First-principles data

HSE06 ΔSCF on r2SCAN geometries gives the V_Ge-V_O associate in α-quartz GeO2 (charge -2, atom: Ge with 5 O at 1.81 to 1.93 Å, 2.2 Å from the defect) (remark: such values missed their lab check; an unsure alignment) a Ge 2p binding energy shift with respect to the pristine bulk of -1.06 eV.
HSE06 ΔSCF on r2SCAN geometries gives the Ge_Si-Li_i associate in low quartz (SiO2) (charge -1, atom: Ge with 3 O at 1.86 to 1.94 Å, part of the defect) (remark: such values missed their lab check) a Ge 2p XPS chemical shift vs. Ge on the Si site (q = 0) of -3.11 eV.
r2SCAN ΔSCF on HSE06 geometries predicts that a Ge atom (bonded to 3 O at 1.76 Å and 1 Ge at 2.42 Å; 0.3 Å into the amorphous GeO2 from the interface) in a stack of GeO2/Ge(001) interface (remark: atoms' shifts narrowly missed their lab check; one small model of the interface; includes this model's interface dipole) has a Ge 2p chemical shift from the average binding energy in the bulk-like region of the elemental Ge of 1.31 eV.
HSE06 ΔSCF gives a Ge atom (bonded to 1 N at 1.92 Å and 3 Ge at 2.47 to 2.58 Å; bonded to the added N; 1.8 Å into the Ge from the interface) at a Ge dangling bond (backed by three Ge) with N in place of the Ge (charge -1; spin moment 1 μB; 1.2 Å into the Ge from the interface) in a stack of Al2O3/Ge(001) interface (remark: atoms' shifts narrowly missed their lab check; one small model of the interface; the mean of any spin-split line) a defect-induced shift in the Ge 2p binding energy of the same atom of -0.05 eV.